Calculated properties

Pd4Sc3Zr4 (001) (I4/mmm); r2SCAN meta-GGA; WF 3.58 eV
rock-salt ThC (Fm-3m), (100) surface; r2SCAN+rVV10; WF 2.93 eV
SnTe2 (0001) (P-3m1); rev-vdW-DF2; WF 5.19 eV
GeTi3 (110) (I-4); r2SCAN meta-GGA; WF 3.74 eV
YAgSn2 (P4/mmm), (111) surface; r2SCAN meta-GGA; WF 4.01 eV
TeZr2 (001) (P4/nmm); r2SCAN+rVV10; WF 4.06 eV
NbO4Sr2 (110) (I4/mmm); r2SCAN+rVV10; WF 3.09 eV
As2MgNi4 (301) (P42/mnm), NM calculation; r2SCAN meta-GGA; WF 4.19 eV
Al2Ba2La3O9 (001) (I4/mmm); r2SCAN meta-GGA; WF 2.33 eV
Al2NOTi4 (10-11) (P-3m1); r2SCAN meta-GGA; WF 4.01 eV
AlRuTi2 (101) (Pmma); DFT (PBEsol); WF 3.98 eV
LiS8Ti4 (100) (F-43m); DFT (PBEsol); WF 5.38 eV